DFT results

Q: What does ωB97X-D3(BJ) give for the transition state of the gas-phase abstraction Al(CH3CH(CH3)O)(CH3)2 + NH2 → Al(CH3CH(CH3)O)(CH2)(CH3) + NH3 (doublet path)?
A: The interatomic distance R(C-H) of the cleaving bond is 1.36 Å, the MBO of the breaking C–H bond is 0.51, the r(N–H) for the bond being formed is 1.40 Å and the forming-bond N-H Mayer BO is 0.35.

Task: estimate the ωB97X-D3(BJ) result for the gas-phase abstraction Nb(CH3O)5 + Cl → Nb(CH3O)4(HCHO) + HCl.
Answer: length of the reacting C–H bond in the first reactant 1.10 Å, C-H Mayer BO (reacting bond, reactant 1) 0.96, q_Hirshfeld(Nb) in the first reactant 1.00 e and Hirshfeld atomic charge of the carbon at the reaction centre in the first reactant -0.03 e